Computed values

- ferroelectric orthorhombic hafnia, Ta–Y complex (Ta_Hf–Y_Hf), charge -1, spin 1/2, about C1 symmetry, nucleus: Hf with 7 O at 2.04 to 2.23 Å, 3.45 Å from the atom with the most spin: PBEsol on HSE06 geometries (remark: hardly checked against measurements for such a metal; the electron may be partly the host's own; the isotropic part lacks core polarization) isotropic hyperfine coupling constant of ¹⁷⁷Hf 18.4 MHz, ¹⁷⁷Hf dipolar HFC A_dip (A∥ = A_iso + 2A_dip) -0.43 MHz
- Sb_n cluster (n = 6) on silylated α-cristobalite SiO2(101) (OSiMe3 coverage 2.4 nm⁻², OH coverage 2.4 nm⁻²), unreacted with the surface: r2SCAN+rVV10 (remark: this method missed its lab check; may include a change of the surface itself; the flat form isn't level) E(heaped or upright) − E(flat-lying) -2.18 eV